Formula  Theory  Remark  Result
Ru (20-21) GB with S at both interstitial site 1 and the small-volume substitutional site  LDA (CP2K, on a learned potential's structure)  -  GB resistance-area product (RA) 0.7786 fΩ m²
silicon atom hopping along the O-Si⁴⁺-O linkage at a thick interface between Si(001) and SiO₂ (model A, around site 18, Si-O-Si bond angles of 136° and 129°) at a strain of +0.7%  PET-MAD (a learned potential)  -  formation energy with the atom's chemical potential taken in crystalline Si 4.09 eV; activation barrier E_a for the diffusion jump 1.05 eV
a Σ9(114) grain boundary in Mo with its tight atom taken out  r2SCAN meta-GGA  -  average segregation energy per defect -3.02 eV; γ_GB 2.13 J/m2; excess free volume 0.317 angstrom; GB resistance-area product (RA) 0.9017 fΩ m²
Σ9(114) grain boundary in Cu with S in hole 3 and its roomy atom taken out and its tight atom taken out  PET-MAD (a learned potential)  -  average segregation energy per defect -0.76 eV; excess free volume 0.827 angstrom
oxygen adlayer formed by exposing V(110) to 300 langmuirs of O₂ at 250 K  kinetic Monte Carlo on the mean of r2SCAN and BEEF-vdW  a bulk oxide is more stable  oxygen coverage θ_O 1 ML
Sn for Si in plane 2 (site 1, with 3 Ge and 1 Si as neighbours) at a contact of amorphous Ti0.50(Si,Ge)0.50 on Si0.5Ge0.5, wide sample 1  r2SCAN (VASP, relaxed)  -  segregation energy relative to the bulk -0.0915 eV; electron SBH shift -0.0209 eV; added volume ΔV from the dopant 6.61 Å3
S-on-Si substitution with 9 Ti and 1 Si neighbours in the film of the a-Ti₀.₅₀Si₀.₅₀-on-Si contact (site 8, sample 14)  PET-MAD (a learned potential, unrelaxed)  -  segregation energy relative to the bulk -1.57 eV
Ga jump across Si(II)-O-Si(IV) bridge no. 29 (bond angle 160°) in model B of the SiO₂/Si(001) interface carrying a total charge of +1  PET-MAD (a learned potential)  -  reaction energy ΔE for the diffusion step 3.79 eV; activation barrier E_a for the diffusion jump 3.79 eV
Sb hopping along Si³⁺-Si³⁺-O at a Si(001)/SiO2 interface, model B (entry 2: Si-Si 2.26 Å, Si-O-Si 125°)  r2SCAN (CP2K, on a learned potential's structure)  -  formation energy with the atom's chemical potential taken in crystalline Si 4.48 eV; reaction energy ΔE for the diffusion step 0.559 eV
O/Re(0001) at -2% strain  the mean of r2SCAN and BEEF-vdW  -  E_ads(O) at 1/4 ML -3.41 eV; adsorption energy E_ads of the O added between 1/4 and 1/2 ML -3.29 eV; work function change at 1/4 ML 0.10 eV; O–surface stretching frequency at 1/4 ML 559 cm^-1; ΔE_swap of the top two layers with O adsorbed 0.00 eV/atom
Sb for Si in plane 2 (site 2, with 2 Ti and 3 Si as neighbours) at a contact of amorphous Ti0.50Si0.50 on Si, sample 14  a tunnelling model on r2SCAN (VASP, relaxed, spin orbit: False)  -  common logarithm of the specific contact resistance ρ_c in Ω·cm² -9.30
B substituting for Si in atomic layer 2 of the interface between amorphous Zr₀.₅₀Si₀.₅₀ and Si (site 2, coordinated by 1 Zr and 4 Si, sample 2)  PET-MAD (a learned potential, unrelaxed)  -  segregation energy relative to the bulk 0.0674 eV
In replacing Si in atomic plane 1 of the interface between amorphous Ti₀.₅₀Si₀.₅₀ and Si (site 1, coordinated to 2 Ti and 3 Si, wide sample 1)  r2SCAN (VASP, unrelaxed, spin orbit: False)  -  segregation energy relative to the bulk -0.673 eV; electron SBH shift -0.0448 eV
As diffusion via Ge(Si³⁺ site)→NH(O site)→Si⁴⁺ in Si(111)/SiO₂ interface model A (across 33, ∠Si–O–Si = 149°) at a strain of -1.2%  PET-MAD (a learned potential)  -  formation energy with the atom's chemical potential taken in crystalline Si 3.45 eV; reaction energy ΔE for the diffusion step 0.780 eV
S-doped W Σ3(112) GB (substitution at the open site, 4-fold cell)  PET-MAD (a learned potential, grain ang: 16, relaxed ang: 12)  -  average segregation energy per defect -0.293 eV; excess free volume 0.372 angstrom
Σ = 13 (510) molybdenum grain boundary with S in place of the loosely packed Mo atom and a monovacancy in place of the tightly packed one  PET-MAD (a learned potential)  -  average segregation energy per defect -2.27 eV; excess free volume 0.678 angstrom
Ga for Si in plane 3 (site 2, with 4 Si as neighbours) at a contact of amorphous Ti0.50Si0.50 on Si, sample 22  r2SCAN (VASP, relaxed, force limit: 0.01)  -  segregation energy relative to the bulk -0.412 eV; electron SBH shift 0.583 eV; added volume ΔV from the dopant 1.46 Å3
Al substituting for Ge in plane 5 (site 3, 1 Ge and 3 Si neighbors) at the a-Ti₀.₃₃(Si,Ge)0.67/Si₀.₅Ge₀.₅ interface, sample 4  HSE06 (VASP, unrelaxed)  -  segregation energy relative to the bulk -0.454 eV; electron SBH shift 1.14 eV
Σ9(114) boundary in molybdenum with one oxygen atom in each of interstices 1 and 2  PET-MAD (a learned potential)  -  average segregation energy per defect -2.26 eV; γ_GB -1.59 J/m2; excess free volume 0.570 angstrom
Al(CH₃) insertion into ClH₂Si-Cl  MP2 (PySCF)  -  binding energy E_b of the complex 8.65 kJ mol⁻¹; insertion activation energy ΔE‡ 23.07 kJ mol⁻¹; Δ_rE -184.07 kJ mol⁻¹
In replacing Ge in layer 1 at an amorphous Ti₀.₃₃(Si,Ge)0.67 contact to Si₀.₅Ge₀.₅ (sample 3, site 3, nearest neighbours: 2 Ti, 1 Ge, 2 Si)  r2SCAN (VASP, relaxed, spin orbit: False)  -  segregation energy relative to the bulk -1.17 eV; electron SBH shift 0.288 eV; added volume ΔV from the dopant 4.98 Å3
(10-15) boundary between two Ru grains  LDA (CP2K, on a learned potential's structure)  -  GB resistance-area product (RA) 0.6958 fΩ m²
P(PH₂) + H₃Si–SiH₃ insertion reaction  ωB97M-V (Psi4)  -  insertion activation energy ΔE‡ 29.95 kJ mol⁻¹; Δ_rE -252.79 kJ mol⁻¹; singlet-triplet energy gap ΔE_ST of the attacker 7.34 kJ mol⁻¹
AlBr + H₃C–SiH₃ insertion reaction  HSE06 (PySCF)  -  insertion activation energy ΔE‡ 166.65 kJ mol⁻¹; Δ_rE -73.53 kJ mol⁻¹; singlet-triplet energy gap ΔE_ST of the attacker 258.29 kJ mol⁻¹
sample 3 of the junction between amorphous Ti₀.₅₀(Si,Ge)0.50 and the underlying Si₀.₅Ge₀.₅ with one S atom in an interstice of the film (site 3, coordination shell of 3 Ti, 3 Ge and 1 Si)  PET-MAD (a learned potential, unrelaxed)  -  segregation energy relative to the bulk 1.53 eV
O–Si(IV)–O jump of magnesium around site 111 in model A of amorphous SiO₂ (net charge +2, ∠Si–O–Si = 150° and 136°)  PET-MAD (a learned potential)  -  E_f (relative to the atom in c-Si and the same-charge host) 1.30 eV; reaction energy ΔE for the diffusion step -2.94 eV
(10-12) GB in Ru containing O interstitials at sites 1 and 2 (2× supercell)  PET-MAD (a learned potential)  -  average segregation energy per defect -0.768 eV; γ_GB 0.0220 J/m2; excess free volume 0.535 angstrom
-2.5%-strained Al/Pt/Re(0001) surface (one Al layer) with adsorbed oxygen  PET-MAD (a learned potential)  -  E_ads(O) at 1/4 ML -5.30 eV; adsorption energy E_ads of the O added between 1/4 and 1/2 ML -5.75 eV; differential O adsorption energy from 1/2 to 1 ML -6.20 eV; O–surface stretching frequency at 1/4 ML 479 cm^-1
Σ5(310) grain boundary of Mo doped interstitially with B at site 1  PET-MAD (a learned potential, grain ang: 20, relaxed ang: 14)  -  average segregation energy per defect -3.29 eV; γ_GB -1.72 J/m2; excess free volume 0.429 angstrom
Σ3(111) iridium grain boundary modeled in a 3-fold supercell with an interstitial carbon impurity at site 1  PET-MAD (a learned potential)  -  average segregation energy per defect 0.144 eV; γ_GB 0.197 J/m2; excess free volume 0.313 angstrom
K hopping along O-Si⁴⁺-O in amorphous SiO2, model D (around 16: Si-O-Si 115° and 123°)  r2SCAN (CP2K, relaxed, force limit: 0.015)  -  formation energy with the atom's chemical potential taken in crystalline Si -5.23 eV; reaction energy ΔE for the diffusion step 0.822 eV
Se for Ge in the film (site 2, with 3 Ti and 2 Ge as neighbours) at a contact of amorphous Ti0.50Ge0.50 on Ge, sample 1  PET-MAD (a learned potential, unrelaxed)  -  segregation energy relative to the bulk -2.76 eV